intermetallic Sr3Pt3Al2 (Pnma, no. 62) by DFT (r2SCAN) -> nearest neighbours (Pt–Al) 2.48 Å, nearest neighbours (Sr–Pt) 2.99 Å
Ba3CaGa3 (P63/mmc) by DFT (r2SCAN) -> nearest neighbours (Ga–Ga) 2.49 Å, nearest neighbours (Ba–Ga) 3.34 Å, nearest neighbours (Ca–Ga) 3.70 Å
KLiIrBr6 (potassium lithium iridium bromide) (P-31c, no. 163) by r2SCAN+rVV10 -> nearest neighbours (Ir–Br) 2.48 Å, nearest neighbours (Li–Br) 2.66 Å, nearest neighbours (K–Br) 3.20 Å
YPt6Sb (P4/mmm) by DFT (r2SCAN) -> nearest neighbours (Pt–Pt) 2.85 Å, nearest neighbours (Pt–Sb) 2.85 Å, nearest neighbours (Y–Pt) 2.88 Å
Mo5GeB2 (I4/mcm, no. 140) by DFT (r2SCAN) -> nearest neighbours (B–B) 2.13 Å, nearest neighbours (Mo–B) 2.32 Å, nearest neighbours (Mo–Ge) 2.60 Å
intermetallic Mg5PdGa4 (P4/mmm, no. 123) by DFT (r2SCAN) -> nearest neighbours (Mg–Pd) 2.74 Å, nearest neighbours (Mg–Ga) 2.86 Å
Ba2PuTiO6 (Fm-3m) by DFT (r2SCAN) -> nearest neighbours (Ti–O) 1.98 Å, nearest neighbours (Pu–O) 2.20 Å, nearest neighbours (Ba–O) 2.96 Å
LiCdWF8 (lithium cadmium tungsten fluoride) (I-4, no. 82) by r2SCAN+U -> nearest neighbours (Li–F) 1.88 Å, nearest neighbours (W–F) 1.97 Å, nearest neighbours (Cd–F) 2.29 Å
ordered AgIn0.25Ga0.75 (Imm2, no. 44) by DFT (r2SCAN) -> nearest neighbours (Ag–Ga) 2.60 Å, nearest neighbours (Ga–Ga) 2.67 Å, nearest neighbours (Ag–In) 2.85 Å
Na2Cr2TiS6 (sodium chromium titanium sulfide) (C2/m, no. 12) by DFT (r2SCAN) -> nearest neighbours (Cr–S) 2.42 Å, nearest neighbours (Ti–S) 2.44 Å, nearest neighbours (Na–S) 2.83 Å
Ta5Mo2 (C2/m) by DFT (r2SCAN) -> nearest neighbours (Ta–Mo) 2.75 Å
Zr2Co3Ge (zirconium cobalt germanide) (P63/mmc, no. 194) by DFT (r2SCAN) -> nearest neighbours (Co–Ge) 2.44 Å, nearest neighbours (Zr–Co) 2.79 Å